| Compound | Space group | System | Method | Remark | Result |
|---|---|---|---|---|---|
| Zr(NEtMe)4 adsorbed on bare rutile TiO2(110) | - | non-dissociative adsorption, θ = 0.65 nm⁻² | r2SCAN+rVV10 | not checked against measurements; partly dissociated, with a bond stretched by over 18%; depends on the slab's thickness; at best metastable, as a reacted form is lower in r2SCAN+rVV10; a bond of the surface opens | E_ads (negative for stable adsorption) -1.84 eV |
| silicon (amorphous, hydrogenated, 10 at.% H, cell formula H12Si108) | - | reaction Si-Si + CH3OH → Si-OCH3 + H-Si of one molecule with one Si-Si bond, selected typical bond: 2.38 Å, target Si coordination: 4 Si, leaving Si coordination: 4 Si, angles to the bond at the leaving atom: 96°, 110°, 131° | transition-state theory on r2SCAN+rVV10 | not checked against measurements; a learned potential made the glass; other bonds change too; the highest of 2 saddles; no tunnelling or back reaction | log₁₀ A (pre-exponential factor A in s⁻¹, with zero-point correction, 25 °C) 15.1; base-10 logarithm of the unimolecular rate constant in s⁻¹ for reaction of the pre-reactive complex at 400 °C -8.8; log₁₀ A (pre-exponential factor A in s⁻¹, with zero-point correction, 400 °C) 13.4; base-10 logarithm of the unimolecular rate constant in s⁻¹ for reaction of the pre-reactive complex at 900 °C 0.2; log₁₀ A (pre-exponential factor A in s⁻¹, with zero-point correction, 900 °C) 12.9 |
| a-In–Ga–Zn–O with cation ratio In:Ga:Zn = 1:3:2 | - | O atom (of a hydroxyl; neighbours Ga at 1.95 Å (which has 4 O), Zn at 2.00 Å (5 O), Zn at 2.22 Å (4 O); H at 1.003 Å; 1.0 Å from the defect) at interstitial H (charge +1; as a hydroxyl; nearest metals Ga at 2.3 Å, Zn at 2.4 Å, Zn at 2.5 Å, Zn at 2.7 Å and Ga at 2.9 Å) | r2SCAN ΔSCF | a learned potential made the glass; includes a lasting rearrangement of the glass; without the cell's charged background, about 0.2 eV higher per unit of positive charge | ΔBE(O 1s) relative to the O mean in the defect-free film 1.69 eV |
| 2H-AlN | - | Ti-C pair (Ti_Al–C_N), charge -1, spin 1/2, about Cs symmetry, nucleus: Al with 4 N at 1.85 to 1.91 Å, 3.14 Å from the atom with the most spin, mean of 2 alike | HSE06 | the isotropic part lacks core polarization | principal ²⁷Al hyperfine coupling of smallest magnitude 7.92 MHz; principal ²⁷Al hyperfine coupling of second-largest magnitude 9.16 MHz; largest-magnitude principal component of A(²⁷Al) 11.7 MHz |
| OH-terminated m-ZrO2(-111) (4.5 bridging OH nm⁻²) | - | C atom (bonded to N and 3 C; one of 2 alike) of intact adsorbed SiH2(NHtBu)2, adsorbate coverage of 0.75 per nm² | PBEsol ΔSCF on r2SCAN+rVV10 geometries | not checked against measurements; a bond of the surface opens | core-level C 1s binding-energy shift (relative to C bonded to N and 3 C in gaseous SiH2(NHtBu)2) -0.78 eV |
| a-In–Ga–Zn–O with cation ratio In:Ga:Zn = 4:2:3 | - | O atom (bonded to 3 In and 1 Zn; 2.79 Å from the defect) at an O vacancy with one H 3.4 Å away (charge -1; as H on metal; the missing O was bonded to 1 In, 1 Ga and 2 Zn; the metals nearest to the vacant site are In at 1.4 Å, In at 2.1 Å, In at 2.1 Å, Zn at 3.0 Å and Ga at 3.4 Å) | LAK on r2SCAN geometries | such values missed their lab check; a learned potential made the glass; metals trap two of the electrons, and in HSE06 such forms are almost never as stable as charge +1 | ¹⁷O QCC (C_Q) 3.55 MHz |
| decomposition of adsorbed Al(acac) to adsorbed Al and adsorbed acac on the (100) surface of rhodium | - | acac: acetylacetonate | optB88-vdW//rev-vdW-DF2 | this method puts whole depositions too far uphill | reaction energy relative to isolated adsorbed species, without coadsorbate interactions 0.57 eV |
| amorphous phase of InGaZnO4 | - | reaction In-O + HF → In-F + H-O of one molecule with one In-O bond, for one 2.12 Å bond chosen for a low-energy transition state, attacked In bonded to 6 O, leaving O bonded to 1 Zn and 2 In at 116° and 138° to that bond | r2SCAN on r2SCAN+rVV10 geometries | the same calculation in r2SCAN+rVV10 missed its lab check on reaction energies; a learned potential made the glass; other bonds change too; the search is unsure in glasses with a metal; the molecule falls apart with no barrier; the attacked bond doesn't fully break | Δ_rE relative to the infinitely separated molecule and glass, negative if exoergic -0.86 eV |
| Si vacancy near the Si2N2O/Si(001) interface | - | 5.0 Å on the Si side of interface 2, site bonded to 4 Si atoms | HSE06 | one site in one model; a nearby site is lower; a lower state of another sort isn't counted; this method missed its lab check | defect level (0/-1) above E_V of silicon 0.92 eV; thermodynamic transition level (0/-1), energy below the conduction band minimum of Si 0.20 eV; trap energy E_T − E_V for the 0/-1 transition, with respect to the a-Si2N2O valence band 2.72 eV; E_c − E(0/-1), amorphous Si2N2O 2.29 eV |
| reaction Ni(tmeda)Cl2* → Ni(CH3N(CH2)CH2CH2N(CH3)CH3)Cl2* + H* on Ni/Si-terminated NiSi(111) precovered with 3.9 I per nm² | - | 1.54 nm² cell, tmeda: tetramethylethylenediamine | rev-vdW-DF2 | this method missed its lab check on clean surfaces' barriers; the barrier may be too high, as the path starts above the reactants' lowest state; the barrier may be too low, as DFT didn't follow the whole path; any barrier to entering the layer is left out | transition-state energy referenced to the vapor-phase reactant 0.28 eV |
| amorphous SiO2 terminated with 2.1 OSiMe3 and 2.1 OH per nm² | - | Hf atom (bonded to 4 Br, and to 2 O of the surface) of intact adsorbed HfBr4, adsorbate coverage of 0.69 per nm² | r2SCAN on r2SCAN+rVV10 geometries | one small patch, and a learned potential made the glass; the surface is metastable, as it has a lower form | Bader atomic charge q(Hf) in the electronic ground state 2.32 e; Bader charge on Hf in the core-hole state, including the charge of the hole 2.24 e; number of electrons gained by the adsorbate on core-hole formation from Bader analysis, which overestimates the charge transfer 0.17 |
| SiH3N(CH3)2* → SiH2N(CH3)2* + H* on Si-terminated tetragonal MoSi2(112) with 16.9 preadsorbed Si atoms/nm² | - | supercell area of 1.24 nm² | RPBE//rev-vdW-DF2 | the surface itself rearranges; the layer has a lower arrangement that the search missed; the layer rearranges into a lower form than its reference | activation energy (E_a) relative to the adsorbed reactant state 1.17 eV |
| MoC | P-6m2 | mode I cleavage on (11-20), WC-type phase, cut through a 1.46 Å interlayer gap, Mo and C atoms in the outermost plane of each half | r2SCAN | - | unrelaxed E_sep (opening δ = 0.15 Å) 0.271 J m-2; unrelaxed E_sep (opening δ = 0.3 Å) 0.929 J m-2; unrelaxed E_sep (opening δ = 0.45 Å) 1.780 J m-2; unrelaxed E_sep (opening δ = 0.54 Å) 2.326 J m-2; unrelaxed E_sep (opening δ = 0.6 Å) 2.691 J m-2; unrelaxed E_sep (opening δ = 0.8 Å) 3.852 J m-2 |
| amorphous HfO2 on amorphous InGa3Zn2O8 | - | O atom (bonded to 1 H at 0.97 Å, 1 Zn at 2.02 Å, 1 In at 2.18 Å and 1 Hf at 2.30 Å; bonded to the added H; 0.1 Å into the amorphous InGa3Zn2O8 from the interface) at a Ga vacancy with added H (charge +1; spin moment 1 μB; 1.4 Å into the amorphous InGa3Zn2O8 from the interface) in a stack | HSE06 | one small model of the interface; includes a wider rearrangement of the stack; atoms move off their sites; the passivant doesn't stay bonded at the defect | IAO atomic charge of oxygen in the electronic ground state -0.86 e |
| an N vacancy near the interface of SiO2 on the polar faces of Al0.25Ga0.75N | - | 3.9 Å into the Al0.25Ga0.75N from interface 1, the metal face, (0001), of Al0.25Ga0.75N against SiO2, total charge +2, reaction: H in the N vacancy → the vacancy + H on a nearby anion | HSE06 + transition-state theory with a kT/h prefactor | one path at one site in one model; not checked against measurements | base-10 logarithm of the zero-point-corrected forward rate in s⁻¹ at 125 °C -13.8; base-10 logarithm of the zero-point-corrected forward rate in s⁻¹ at 400 °C -2.7 |
| reconstructed bare monoclinic HfO2(001) with O then replaced by 2 Cl at 0.9 per nm² | - | recoil ejection of HfCl from the surface, 1.06 nm² cell, 0 K, initial velocity along the outward normal given to the whole HfCl unit, which is anchored by 4 Hf-O bonds and whose Hf sits 1.77 Å below the top atom | r2SCAN | - | mean Hf–O anchoring bond length, pre-kick 2.04 Å; initial Hf-Cl bond length within the group 2.38 Å; summed Bader atomic charges of the moiety before the momentum kick 1.85 e; Bader charge on the kicked Hf atom before the kick 2.50 e; pre-recoil average Bader net charge of the oxygen atoms bonded to it -1.29 e |
| single Y adatom on monolayer WS2 | - | - | r2SCAN+rVV10 | - | nearest-neighbour distance to S at the preferred adsorption site 2.66 Å; perpendicular height over the clean surface's highest atom, in the most favorable site 1.94 Å; Bader charge at the lowest-energy site 1.09 e; unsigned Hirshfeld spin moment of the adatom in its ground-state adsorption site 1.46 μB |
| sinoite (Si2N2O) | - | P-P pair (P_Si–P_Si), charge +1, spin 1/2, about C1 symmetry, nucleus: N with 1 P at 1.66 Å and 2 Si at 1.74 to 1.75 Å, 1.66 Å from the atom with the most spin | PBEsol on HSE06 geometries | this charge is never the stable one | isotropic part of the nitrogen-14 hyperfine tensor 30.3 MHz; ¹⁴N anisotropic hyperfine constant b (A∥ = a + 2b) 5.60 MHz; ¹⁴N quadrupole coupling constant e²qQ/h -2.59 MHz; atomic spin population (Voronoi partitioning) 0.112 electrons |
| a-In-Ga-O (cation ratio In:Ga = 1:1) | - | 11 O atoms (those within 4 Å of the defect) at an O vacancy (charge +2; the missing O was bonded to 3 In and 1 Ga; nearest metals In at 2.3 Å, Ga at 2.4 Å, In at 2.6 Å, In at 2.8 Å and In at 3.8 Å) | r2SCAN | not checked against measurements; a learned potential made the glass; without the cell's charged background, about 0.2 eV higher per unit of positive charge | mean O 1s binding energy shift in the initial-state approximation, relative to the same atoms without the defect 0.24 eV |
| 3C-SiC | - | B-B pair (B_Si–B_C), 3C polytype, charge -1, spin 1/2, about C3v symmetry, nucleus: C with 1 B at 1.70 Å and 3 Si at 1.89 to 1.90 Å, 2.93 Å from the atom with the most spin, mean of 3 alike | HSE06 | - | smallest-magnitude principal value of the ¹³C hyperfine tensor 8.29 MHz; middle principal component of the carbon-13 HFC tensor (ordered by magnitude) 8.99 MHz; principal ¹³C hyperfine coupling constant of largest magnitude 22.9 MHz; core-polarization contribution to the ¹³C isotropic hyperfine coupling constant -4.39 MHz |
| the gas-phase protolysis Ir(acac)(CO)2 + HBr → IrBr(CO)2 + Hacac | - | Hacac: acetylacetone (enol), acac: acetylacetonate | transition-state theory with Eckart tunneling on PW6B95-D3(BJ)//ωB97X-D3(BJ) | the same calculation in ωB97M-V missed its lab check on rates | log10 of the bimolecular rate constant in cm³/(molecule·s) at 100 °C (high-pressure limit) -22.7; log10 of the bimolecular rate constant in cm³/(molecule·s) at 200 °C (high-pressure limit) -20.8; log10 of the bimolecular rate constant in cm³/(molecule·s) at 300 °C (high-pressure limit) -19.5; log10 of the bimolecular rate constant in cm³/(molecule·s) at 400 °C (high-pressure limit) -18.6 |
| O dangling bond (backed by two Hf) near the interface of amorphous HfO2 on monolayer WSe2 | - | 1.2 Å into the amorphous HfO2 from interface 2, total charge 0, reaction: O-H + H′2 → O-H′ + HH′ | HISS | one path at one site in one model; an end point may not be fully relaxed; not checked against measurements | product-state energy referenced to the isolated neutral passivated defect and gaseous H2 0.33 eV |
| silicon-rich hydrogenated amorphous silicon nitride (SiN:H) with 13% H (modelled as Si52N56H16) | - | reaction Si-H + HBr → Si-Br + H2 of one molecule with one Si-H bond, at one 1.48 Å bond picked for a low transition state, with the attacked Si bonded to 1 H and 3 N, and the leaving H to 1 Si | transition-state theory on r2SCAN+rVV10 | not checked against measurements; the glass is a bond-switching model; may be several orders of magnitude too high; no tunnelling or back reaction | base-10 logarithm of the unimolecular rate constant in s⁻¹ for reaction of the pre-reactive complex at 25 °C -4.8; log10(r/s⁻¹) for the per-bond rate r at 25 °C and an equilibrium gas pressure of 1 bar -5.7 |
| aluminum (111) (clean starting surface, added hydrogen coverage 4.8 nm⁻²) | - | recoil ejection of AlH from the surface, collective outward surface-normal kick of AlH, 3 Al-Al and 2 Al-H substrate bonds, Al 1.49 Å below the highest atom, 0.83 nm² cell, 0 K | r2SCAN molecular dynamics | this method missed its lab check on differences between elements' cohesive energies | ejection threshold energy, Al leaving as AlH3 1.69 eV |